rhombohedral Al9Ba5 (space group #166) by r²SCAN → ρ 3.94 g/cc, E_compound − E_competing phases 21 meV/atom, cohesive energy 3.31 eV/atom, DOS at E_F 0.34 per eV per atom
hexagonal NiTa2 (space group #180) by GGA-PBE → ρ 14.77 g/cc, E_compound − E_competing phases 19 meV/atom, cohesive energy 7.24 eV/atom, DOS at E_F 0.94 per eV per atom
orthorhombic BaNi2P4 (space group #64) by r²SCAN → ρ 5.09 g/cc, E_compound − E_competing phases 24 meV/atom, cohesive energy 4.29 eV/atom, DOS at E_F 0.34 per eV per atom
K2MgCrF6 (space group Cmmm) by r2SCAN+U → ρ 3.28 g/cc, E_compound − E_competing phases 34 meV/atom
monoclinic F4ORbRu (space group #11) by r2SCAN+rVV10 → ρ 4.39 g/cc, E_compound − E_competing phases -6 meV/atom, cohesive energy 4.23 eV/atom
triclinic BBeNaO3 (space group #2) by r²SCAN → ρ 2.58 g/cc, E_compound − E_competing phases 31 meV/atom, cohesive energy 5.86 eV/atom
rhombohedral ClEu4HN2 (space group #166) by r²SCAN → ρ 7.31 g/cc, E_compound − E_competing phases 2 meV/atom, cohesive energy 4.10 eV/atom, DOS at E_F 0.70 per eV per atom
Li3Mn2SnAs (space group P4mm) by r²SCAN → ρ 4.34 g/cc, cohesive energy 2.95 eV/atom
monoclinic Ba3Er2O6 (space group #12) by r²SCAN → ρ 6.91 g/cc, E_compound − E_competing phases 62 meV/atom
orthorhombic La2Ni2Sn (space group #71) by r²SCAN → ρ 7.67 g/cc, E_compound − E_competing phases 46 meV/atom, cohesive energy 4.62 eV/atom, DOS at E_F 0.45 per eV per atom
MgC2 (space group P42/mnm) by r²SCAN → ρ 2.10 g/cc, cohesive energy 5.34 eV/atom [expt.: density = 2.07 g/cm³ (tetragonal)]
triclinic Co2F6Na (space group #1) by r2SCAN+U → ρ 3.75 g/cc, E_compound − E_competing phases 39 meV/atom
monoclinic Cs2Na2PdSn4 (space group #15) by GGA-PBE → ρ 4.24 g/cc, E_compound − E_competing phases 19 meV/atom, cohesive energy 2.53 eV/atom
Fe2CoGe (space group F-43m) by GGA-PBE → ρ 8.66 g/cc, E_compound − E_competing phases -24 meV/atom, cohesive energy 4.79 eV/atom, DOS at E_F 0.45 per eV per atom
cubic HNi (space group #221) by GGA-PBE → ρ 6.77 g/cc, E_compound − E_competing phases 76 meV/atom, cohesive energy 3.47 eV/atom, DOS at E_F 0.59 per eV per atom
orthorhombic Hf3In2Pt4W (space group #65) by r²SCAN → ρ 15.55 g/cc, E_compound − E_competing phases 152 meV/atom, cohesive energy 6.22 eV/atom, DOS at E_F 0.39 per eV per atom
orthorhombic Ir7Ta (space group #69) by r²SCAN → ρ 21.74 g/cc, E_compound − E_competing phases 103 meV/atom, cohesive energy 7.50 eV/atom, DOS at E_F 0.91 per eV per atom
α-Zr by r²SCAN → ρ 6.45 g/cc, cohesive energy 5.68 eV/atom, DOS at E_F 0.76 per eV per atom [expt.: density = 6.51 g/cm³ (hcp, 293 K), cohesive energy = 146 kcal/mol, or 6.33 eV per atom (hcp, heat of sublimation)]
cubic CoScTe (space group #216) by r2SCAN+rVV10 → ρ 7.13 g/cc, cohesive energy 4.70 eV/atom
orthorhombic Cd2Ge2InN5 (space group #20) by r²SCAN → ρ 6.81 g/cc, E_compound − E_competing phases 22 meV/atom, cohesive energy 3.71 eV/atom
monoclinic FeO6RhSr2 (space group #12) by r2SCAN+U → ρ 5.93 g/cc, E_compound − E_competing phases -24 meV/atom, DOS at E_F 0.28 per eV per atom
orthorhombic LiOH·2H2O (space group #40) by r2SCAN+rVV10 → ρ 1.44 g/cc, E_compound − E_competing phases 16 meV/atom, cohesive energy 3.69 eV/atom
Li11Co6O18 (space group Fdd2) by r2SCAN+U → ρ 4.18 g/cc, E_compound − E_competing phases 44 meV/atom, DOS at E_F 0.16 per eV per atom
rhombohedral AgF6Hg2Na (space group #146) by r²SCAN → ρ 7.25 g/cc, E_compound − E_competing phases 31 meV/atom, cohesive energy 2.77 eV/atom
tetragonal InSmSn2 (space group #123) by GGA-PBEsol → ρ 8.31 g/cc, DOS at E_F 0.44 per eV per atom
trigonal CdLi2Te5Y2 (space group #156) by r2SCAN+rVV10 → ρ 5.27 g/cc, E_compound − E_competing phases 23 meV/atom, cohesive energy 3.88 eV/atom
orthorhombic CoGaMn2 (space group #44) by r²SCAN → ρ 7.56 g/cc, cohesive energy 3.74 eV/atom, DOS at E_F 0.29 per eV per atom
triclinic Co2F12Na5 (space group #2) by r2SCAN+U → ρ 3.25 g/cc, E_compound − E_competing phases 5 meV/atom
rhombohedral CEuN2 (space group #166) by r²SCAN → ρ 4.82 g/cc, cohesive energy 5.78 eV/atom, DOS at E_F 0.03 per eV per atom
monoclinic AlFe8Mn3S16 (space group #10) by r²SCAN → ρ 3.84 g/cc, E_compound − E_competing phases 3 meV/atom, cohesive energy 4.23 eV/atom, DOS at E_F 0.28 per eV per atom
monoclinic FH3Si (space group #14) by r2SCAN+D4 → ρ 1.34 g/cc, E_compound − E_competing phases 31 meV/atom
Al3CrO6 (space group R3) by r²SCAN → ρ 4.32 g/cc, E_compound − E_competing phases 20 meV/atom, cohesive energy 6.20 eV/atom